First-principles data

Task: estimate the r²SCAN result for Ta_{Si} (site 3 of 4) in C3HfSi2 (P3m1, #156) (on 1 of 16 sublattice sites) (remark: doubtful: the result may have an error that comes from the set-up or the analysis).
Answer: max. atomic spin moment ms 0.066 μB

Q: What does r2SCAN+D3(BJ) give for a sheet of Sn2PtS6 (C2/m) (2 layers)?
A: The cleaving energy is 0.3 J/m².

Task: estimate the r²SCAN result for Ag6Se8SnZr (Amm2, #38).
Answer: N(E) within ~0.4 eV of EF 0.600 states/eV per atom and Ag3SnSe4–Ag3ZrSe4 mixing energy (I-42m endmembers as reference) 4.382 meV per atom

Task: estimate the AM05 result for LiAl3Cu12 (Im-3m) (remark: doubtful: it includes the strain energy of another functional's geometry).
Answer: formation energy from the elements -0.1 eV per atom

Q: What does r²SCAN give for the (010) surface of HfTiMo2N4 (C2/m) (4.3 Å film)?
A: The calculated band gap Eg is 0.0 eV.

Task: estimate the GGA-PBEsol result for CoCs2FSSe (P3m1, #156) (remark: doubtful: a label or description may not fit the structure that was computed).
Answer: conduction-band effective mass 0.80 m_e

Q: What does HSE give for the (100) surface plane of H4PdRb2 (I4/mmm, #139) (slab thickness = 15.0 Å)?
A: The surface energy per unit area is 0.2 J/m².

Q: What does MACE-MPA-0 (machine-learned potential) give for neutral Vac_{N} (next to 5 Cr and 1 Ta) in Cr5N4NbTa2 (P4mm, #99) (vs. pure elements, 48 atoms/cell)?
A: The formation energy is 1.4 eV.

Q: What does WC give for neutral Ca_{In} in CaIn2Ni2 (I4/mmm, #139) (vs. pure elements, 25 atoms/cell) (remark: doubtful: it includes the strain energy of another functional's geometry)?
A: The formation energy is 0.4 eV.

Task: estimate the v2-sregTM result for a slab model of the (10-10) surface of AuPt2Y3Zn3 (with a thickness of about 13 Å).
Answer: N(E) within ~0.2 eV of EF 0.708 states/eV per atom

Q: What does HSE give for a slab model of the (001) surface of CoPt (about 7 Å thick, with nickel in place of the outermost platinum)?
A: The net spin moment is 1.4 μ_B/atom.

Task: estimate the EAM (force field) result for Ag2Cu3 (R-3m, #166) (remark: without LO-TO splitting).
Answer: highest phonon wavenumber at q = 0 (without LO–TO splitting) 251 cm-1

Q: What does LDA give for the (100) surface plane of La2Sn2Sr (P4/mbm, #127) (slab thickness = 13.5 Å)?
A: The calculated band gap Eg is 0.0 eV.

Task: estimate the MACE-MPA-0 (machine-learned potential) result for NbNi12Ta3 (Immm, #71).
Answer: bulk modulus 223 GPa

Task: estimate the PET-OMat-S (machine-learned potential) result for neutral C_{i} in Ga2Mg2Pt3 (R-3m, #166) (vs. pure elements, 28 atoms/cell).
Answer: formation energy 3.3 eV

Task: estimate the r²SCAN result for Sb_{Se} in CdSeTe5Zn5 (P3m1, #156) (on 1 of 4 sublattice sites) (remark: doubtful: the moment doesn't fit the electron count, so bands are partly filled on this k-mesh).
Answer: total magnetization of the cell 0.778 μB and max. atomic spin moment ms 0.183 μB